Simulation summary

crystal	system	method	remark	co-adsorption energy of both molecules before reaction (negative if bound) [eV]	reaction energy (from the separated reactants to the separated products) [eV]	reaction energy (from the separated reactants to the adsorbed products, before desorption) [eV]	desorption energy of both gaseous products [eV]
Ge(111) with one F on each top Ge atom	etch step (*Ge)3GeF + H2O(g) + H2O(g) → (*Ge)3Ge(OH) + HF(g) + H2O(g) (H2O replacing F, with a second H2O as the proton's relay), 1.25 nm² supercell	HSE06-D3(BJ)//r2SCAN+rVV10	not checked against measurements	-1.04	0.09	-0.98	1.07